At the r2SCAN+rVV10 level, the reaction 1/2 Cl2(g) → Cl(surface) on Cl/TiN(100) with 8.4 Cl atoms nm⁻² adsorbed on the originally clean surface (0.71 nm² surface cell) (remark: not checked against measurements) shows a mean ΔE_rxn from zero up to this coverage of -2.33 eV and a mean energy of reaction for raising the coverage from 5.6 per nm² to this value of -1.79 eV.
At the ωB97M-V/SMD//B3LYP-D4 with no outer waters level, aqueous [Ga(C4H5NO4)(H2O)3]⁺ (octahedral, singlet, ligand bound by 1 amine N and 2 carboxyl O; ligand, in any protonation state: iminodiacetate) shows a Ga partial atomic charge (IAO) of 1.33 e, an intrinsic atomic orbital charge on the iminodiacetate ligand of -1.04 e, an average net charge per water ligand from IAO population analysis of 0.24 e and an IAO charge on the most positive H of 0.454 e.
At the HISS level, interstitial carbon close to the interface of SiO2 with the (11-20) face of 4H-SiC (0.9 Å into the amorphous SiO2 from interface 1, bonded to 1 C + 1 O at charge +2, bonded to 1 O at charge -2, Fermi level at the VBM of 4H-SiC, against graphite) (remark: one site in one model; includes a wider rearrangement of the stack; not checked against measurements) shows an E_form(q = +1) of 1.12 eV.
According to HSE06-D3(BJ)//r2SCAN+rVV10, the ligand transfer F* + HCl → Cl* + HF, which hands Cl to a top Zr atom (originally bonded to 5 F and 3 O) on m-ZrO2(-111) fluorinated to 18.0 F per nm² (1.33 nm² surface cell) (remark: not checked against measurements; the starting site has a lower form; the surface is metastable, as it has a lower form) has an adsorption energy before reaction (negative if bound) of -0.39 eV.
According to r2SCAN on r2SCAN+rVV10 geometries, a surface Ni atom (bonded to 6 Al and 4 Ni, and to O of the adsorbate; 0.2 Å below the adsorbate-free surface's top heavy atom; one of 2 alike) beside reacted O2 (split into 2 × O (on Al and Ni)) on NiAl(110) (clean surface) (adsorbed at a surface density of 1.08 × 10¹⁴ per cm²) (remark: other products may be lower) has a Ni Bader charge (ground state) of -1.19 e and a Bader charge on core-ionised Ni, counting the hole's positive charge of -0.57 e.
At the CCSD(T)//ωB97X-D3(BJ) level, the dissociative attachment process e + SO2(OH) → O⁻ + SO(OH) in the gas phase (remark: not checked against measurements) shows a thermochemical threshold E_th(0 K) of 2.36 eV.
At the optB88-vdW//rev-vdW-DF2 level, the formation of surface-bound cyclopentadiene (C5H6) and H from adsorbed cyclo[CH2CH2CHCHCH] on the Si termination of Mo3Si(110) (remark: not checked against measurements) shows a surface reaction energy ΔE, each adsorbate in its own cell of 0.43 eV.
At the HSE06 on r2SCAN+rVV10 geometries level, a free-standing (110) film of 8 cation layers cut from zinc blende (F-43m) GaN (indexing cell: 4.5 × 4.5 × 4.5 Å, adsorbates: none) (remark: not checked against measurements; the k-mesh can miss a band edge) shows a VBM depth below the mean vacuum level of the two faces of 6.46 eV, an electron affinity χ (two-surface average) of 3.65 eV and a computed E_gap (counting any surface states) of 2.8 eV.